Calculated properties

- tetragonal MnPtCu2 (space group P4/mmm, no. 123): DFT (r2SCAN) volume per atom 13.3 A^3/atom
- Ca2In3MnS8 (space group R-3m): DFT (r2SCAN) E_f -1.17 eV per atom
- SrPd4O8 (space group R-3m), +3% biaxial strain in the (0001) plane, other dimensions held: DFT (r2SCAN) mean NN distance 2.106 angstrom, shortest Pd–neighbor distance in the first coordination shell 2.047 angstrom, distance from palladium to the furthest atom in its first coordination sphere 2.180 angstrom
- tetragonal MnAgIn2Te4 (space group I-42m, no. 121), +3% biaxial strain in the (001) plane: DFT (r2SCAN) computed VBM–CBM gap 0.00 eV
- orthorhombic NbAu5 (space group Cmmm, no. 65), +2% biaxial strain in the (001) plane: DFT (PBEsol) DOS within ~0.2 eV of E_F 0.835 states/eV per atom, strain energy 3.670 meV/atom, average of the two in-plane principal stresses (tension taken as positive) 1.815 GPa
- cubic PdTe (space group F-43m, no. 216): optB88-vdW computed VBM–CBM gap 0.00 eV; vs experiment: PdTe (NiAs type, P63/mmc): band gap = 0 eV (a metal, no gap)
- monoclinic In3GaTeSe2S (space group Cm, no. 8), Cm order with 50% unlike pairs: rev-vdW-DF2 volume per atom 29.4 A^3/atom
- monoclinic Ga2Ti2O7 (space group C2/m, no. 12): DFT (PBEsol) E_f -2.49 eV per atom
- trigonal Na2AlF6 (space group P-3m1, no. 164), at 15 GPa: DFT (PBEsol) volume per atom 9.3 A^3/atom
- monoclinic Zr2InSe4 (space group P2/m, no. 10): DFT (PBEsol) volume per atom 27.0 A^3/atom
- TiTa5Ge3 (space group R3), -0.8% biaxial strain in the (0001) plane: DFT (LDA) DOS within ~0.2 eV of E_F 0.472 states/eV per atom
- cubic GeHfO3 (space group Pm-3m, no. 221), at 9 GPa: hybrid DFT (HSE06) computed VBM–CBM gap 2.72 eV